First-principles data

α-aluminium oxide, Ge–N complex (Ge_Al–N_O), charge 0, atom: Al with 1 N at 1.85 Å and 5 O at 1.87 to 2.00 Å, 1.9 Å from the defect by PBEsol ΔSCF on r2SCAN geometries (remark: such values missed their lab check, which had only other elements) -> Al 2p core-level binding energy shift from the defect-free crystal -0.56 eV
wurtzite aluminium nitride, Ge–N complex (Ge_Al–Nᵢ), charge 0, atom: Al with 5 N at 1.91 to 2.03 Å, 2.0 Å from the defect by HSE06 ΔSCF on r2SCAN geometries (remark: such values missed their lab check, which had only other elements) -> Al 2p core-level binding energy shift from the defect-free crystal 0.11 eV